{"formula": "monoclinic ordered Mg0.25Zn0.75S0.75Te0.25", "sg": "Pm", "case": "lithium-on-zinc substitution (LiZn) (site 3 of 3), doped with 16.7% lithium", "xc": "r2SCAN meta-GGA", "remark": "doubtful: the k-mesh, or the interpolation on it, may be too coarse", "M_tot per cell [μB]": 0.500, "largest atomic spin magnetic moment [μB]": 0.134}
{"formula": "orthorhombic HfZr2O (hafnium zirconium oxide)", "sg": "Pnna", "case": "neutral vacancy on the oxygen sublattice (VO), relative to the pure elements, supercell of 32 atoms", "xc": "HSE06 hybrid DFT", "remark": "doubtful: it includes the strain energy of another functional's geometry", "formation enthalpy [eV]": 5.75}
{"formula": "monoclinic Zr2VN2 (zirconium vanadium nitride)", "sg": "C2/m", "case": "(110) face, 12.3 Å thin film", "xc": "HSE06 hybrid DFT", "work function [eV]": 2.79}
{"formula": "triclinic Ge6SSeTe4", "sg": "P1", "case": "neutral vacancy on the germanium sublattice (VGe) (next to 1 S and 5 Te), relative to the pure elements, supercell of 24 atoms", "xc": "rev-vdW-DF2", "remark": "doubtful: it includes the strain energy of another functional's geometry", "formation enthalpy [eV]": 0.92}